Computed values

formula  space group  functional  result
Ba$_{3}$Bi$_{2}$  P$\bar{3}$m1, No. 164  r²SCAN+rVV10  root-mean-square displacement of barium along the c axis at 298 K 0.151 Å; √⟨u_⊥c²⟩ of Ba at 298 K 0.139 Å; root-mean-square displacement of bismuth along the c axis at 298 K 0.127 Å; √⟨u_⊥c²⟩ of Bi at 298 K 0.124 Å
ordered Ba$_{0.8}$Ca$_{0.2}$Te  R$\bar{3}$m, No. 166  r²SCAN+rVV10  root-mean-square displacement of barium along the c axis at 298 K 0.111 Å; √⟨u_⊥c²⟩ of Ba at 298 K 0.108 Å; root-mean-square displacement of calcium along the c axis at 298 K 0.115 Å; √⟨u_⊥c²⟩ of Ca at 298 K 0.120 Å; root-mean-square displacement of tellurium along the c axis at 298 K 0.110 Å; √⟨u_⊥c²⟩ of Te at 298 K 0.110 Å
Cs$_{2}$GeSe$_{4}$  C2/m, No. 12  r²SCAN+rVV10  root-mean-square displacement of selenium atoms along a at 298 K 0.146 Å; rms displacement of Se along the b axis at 298 K 0.170 Å; root-mean-square displacement of selenium along the c axis at 298 K 0.150 Å
ordered GaSb$_{0.5}$P$_{0.5}$  P$\bar{4}$m2, No. 115  r²SCAN+rVV10  root-mean-square displacement of gallium along the c axis at 298 K 0.094 Å; √⟨u_⊥c²⟩ of Ga at 298 K 0.096 Å; root-mean-square displacement of antimony along the c axis at 298 K 0.085 Å; √⟨u_⊥c²⟩ of Sb at 298 K 0.091 Å; root-mean-square displacement of phosphorus along the c axis at 298 K 0.088 Å; √⟨u_⊥c²⟩ of P at 298 K 0.087 Å
LaAuSb  P6$_{3}$/mmc, No. 194  r²SCAN+rVV10  root-mean-square displacement of lanthanum along the c axis at 298 K 0.084 Å; √⟨u_⊥c²⟩ of La at 298 K 0.084 Å; root-mean-square displacement of gold along the c axis at 298 K 0.128 Å; √⟨u_⊥c²⟩ of Au at 298 K 0.095 Å; root-mean-square displacement of antimony along the c axis at 298 K 0.090 Å; √⟨u_⊥c²⟩ of Sb at 298 K 0.080 Å
Zr$_{3}$Cu$_{4}$Si$_{4}$  Immm, No. 71  r2SCAN  root-mean-square displacement of silicon atoms along a at 298 K 0.067 Å; rms displacement of Si along the b axis at 298 K 0.084 Å; root-mean-square displacement of silicon along the c axis at 298 K 0.070 Å
YWB$_{4}$  Pbam, No. 55  r2SCAN  root-mean-square displacement of boron atoms along a at 298 K 0.058 Å; rms displacement of B along the b axis at 298 K 0.058 Å; root-mean-square displacement of boron along the c axis at 298 K 0.063 Å
YbPdGa$_{2}$  Cmcm, No. 63  r2SCAN  root-mean-square displacement of ytterbium atoms along a at 298 K 0.092 Å; rms displacement of Yb along the b axis at 298 K 0.090 Å; root-mean-square displacement of ytterbium along the c axis at 298 K 0.105 Å; root-mean-square displacement of palladium atoms along a at 298 K 0.085 Å; rms displacement of Pd along the b axis at 298 K 0.087 Å; root-mean-square displacement of palladium along the c axis at 298 K 0.109 Å